MgZr2 in R-3m by r²SCAN => K0 72 GPa